According to DD-r2SCAN, a substitutional B impurity at the Al site next to the N self-interstitial in AlN (ground-state structure at each charge state q) (remark: not checked against measurements) has a transition level above valence band (0/-1) of 3.25 eV, a pressure coefficient of the transition level's height above the valence band (0/-1) of 3 meV/GPa and a pressure coefficient of the transition level's depth below the conduction band (0/-1) of 41 meV/GPa.
At the DD-r2SCAN level, a substitutional Sn impurity at the In site next to a missing In atom in InGaZnO4 in P2/m, monoclinic (chemically ordered cations, lowest-energy relaxed structure in each charge state) (remark: not checked against measurements) shows a transition level above valence band (-1/-2) of 1.91 eV, a pressure coefficient of the transition level's height above the valence band (-1/-2) of -6 meV/GPa and a pressure coefficient of the transition level's depth below the conduction band (-1/-2) of 29 meV/GPa.
According to r2SCAN with HSE06 band edges, a substitutional P impurity at the O site in MgO (remark: an unsure finite-size correction; the host's gap may be too narrow; this method missed its lab check) has a transition level above valence band (+5/+3) of 1.60 eV, a transition level below conduction band (+5/+3) of 4.94 eV, a transition level above valence band (+3/+1) of 1.91 eV and a transition level below conduction band (+3/+1) of 4.63 eV.
According to HISS, Mg on Si's site next to Sn on Si's site in α-quartz SiO2 in P3221 (net spin 0 μB at charge 0 and 1 μB at charge -1) (remark: it has rearranged away from the named sites; this method missed its lab check) has a transition level above valence band (0/-1) of 3.94 eV and a transition level below conduction band (0/-1) of 5.03 eV.
According to r2SCAN+rVV10, vanadium on Mo's site beside a vacancy of Se in free-standing monolayer 2H-MoSe2 (remark: such values missed their lab check) has a transition level above valence band (+1/0) of -0.19 eV, a transition level below conduction band (+1/0) of 1.76 eV, a transition level relative to the vacuum level (+1/0) of -5.77 eV, a transition level above valence band (0/-1) of 0.64 eV, a transition level below conduction band (0/-1) of 0.93 eV and a transition level relative to the vacuum level (0/-1) of -4.94 eV.
At the HSE06 hybrid DFT level, a substitutional Sb impurity at the Al site in alpha-Al2O3 (overall spin moment 1 μB when the defect charge is -1, 0 μB when it is -2) shows a transition level above valence band (-1/-2) of 6.94 eV and a transition level below conduction band (-1/-2) of 1.18 eV.
According to HSE06 hybrid DFT, Sc on W's site in free-standing monolayer 2H-WSe2 (remark: such values missed their lab check) has a transition level above valence band (+1/0) of -0.10 eV, a transition level below conduction band (+1/0) of 2.17 eV, a transition level relative to the vacuum level (+1/0) of -5.57 eV, a transition level above valence band (0/-1) of 0.91 eV, a transition level below conduction band (0/-1) of 1.17 eV and a transition level relative to the vacuum level (0/-1) of -4.57 eV.
At the r2SCAN meta-GGA level, a substitutional Ag impurity at the Zr site in baddeleyite (ZrO2) (ground-state structure at each charge state q) (remark: not checked against measurements) shows a transition level above valence band (-2/-3) of 2.22 eV, a pressure coefficient of the transition level's height above the valence band (-2/-3) of 36 meV/GPa and a pressure coefficient of the transition level's depth below the conduction band (-2/-3) of -35 meV/GPa.
According to r2SCAN with HSE06 band edges + a hydrogenic model with r2SCAN's band mass, a substitutional Se impurity at the N site in GaN (remark: the host's gap may be too narrow; this method missed its lab check) has a transition level above valence band (+1/0) of 3.19 eV and a transition level below conduction band (+1/0) of 0.03 eV.
At the rev-vdW-DF2 level, Mo-substitutional Si in freestanding ML 2H-MoTe2 (remark: such values missed their lab check) shows a transition level above valence band (0/-1) of 0.64 eV, a transition level below conduction band (0/-1) of 0.47 eV, a transition level relative to the vacuum level (0/-1) of -4.44 eV, a transition level above valence band (-1/-2) of 1.27 eV, a transition level below conduction band (-1/-2) of -0.16 eV and a transition level relative to the vacuum level (-1/-2) of -3.81 eV.
At the r2SCAN+rVV10+SOC level, an adatom of Al on free-standing monolayer GaS (remark: such values missed their lab check) shows a transition level above valence band (+2/+1) of -0.61 eV, a transition level below conduction band (+2/+1) of 3.41 eV, a transition level relative to the vacuum level (+2/+1) of -7.10 eV, a transition level above valence band (+1/0) of 2.12 eV, a transition level below conduction band (+1/0) of 0.68 eV and a transition level relative to the vacuum level (+1/0) of -4.37 eV.
According to DD-RSH-CAM, interstitial N in anatase TiO2 in I41/amd (remark: a lower state may be missing; this method missed its lab check) has a transition level above valence band (+3/+2) of 2.98 eV and a transition level below conduction band (+3/+2) of 1.68 eV.
At the DD-r2SCAN level, Mg on Si's site next to a vacancy of C in 4H-SiC in P63mc (on the hexagonal site of C and the quasi-cubic site of Si, net spin 0 μB at charge 0 and 1 μB at charge -1) shows a transition level above valence band (0/-1) of 2.35 eV and a transition level below conduction band (0/-1) of 1.16 eV.
According to DD-RSH-CAM, a Cr interstitial in β-Ga2O3 (remark: a lower state may be missing; less sure for a partly filled d or f shell; a charge may not be stable; the host's gap may be too wide; this method missed its lab check) has a transition level above valence band (+2/+1) of 5.17 eV, a transition level below conduction band (+2/+1) of 0.58 eV, a transition level above valence band (+1/0) of 5.27 eV and a transition level below conduction band (+1/0) of 0.48 eV.
At the r2SCAN meta-GGA level, N on O's site in amorphous In-Ga-Zn oxide (In:Ga:Zn = 2:2:1) (at an O site originally bonded to Ga at 1.83 Å, Ga at 1.87 Å, In at 2.19 Å) (remark: a learned potential made the glass; not checked against measurements, and a related check on crystals missed; one site in one model) shows a transition level above valence band (+1/-1) of 0.91 eV.
According to rev-vdW-DF2, Si substituting for Mo in free-standing monolayer MoSi2N4 (remark: such values missed their lab check) has a transition level above valence band (+1/0) of -0.12 eV, a transition level below conduction band (+1/0) of 1.89 eV, a transition level relative to the vacuum level (+1/0) of -5.70 eV, a transition level above valence band (0/-1) of 0.57 eV, a transition level below conduction band (0/-1) of 1.19 eV and a transition level relative to the vacuum level (0/-1) of -5.01 eV.